First-principles data

the gas-phase reaction Ti(NMe2)3(NiPr2) → TiH(NMe2)3 + iPrN=CMe2 was studied in PBE0-D3(BJ), where its transition-state imaginary wavenumber (magnitude) equals 74 cm-1, its internuclear distance of the partially broken C-H bond in the activated complex equals 2.106 Å, its internuclear distance of the partially broken Ti-N bond in the activated complex equals 2.523 Å and its Ti-H distance of the forming bond at the TS equals 1.758 Å. Within PBE0-D3(BJ), the gas-phase reaction WCp2H2 + H2O → WCpH2(OH) + CpH is found to have a transition-state imaginary wavenumber (magnitude) of 1289 cm-1, an internuclear distance of the partially broken O-H bond in the activated complex of 1.253 Å, an internuclear distance of the partially broken W-C bond in the activated complex of 3.001 Å, a C-H distance of the forming bond at the TS of 1.362 Å and a W-O distance of the forming bond at the TS of 2.100 Å.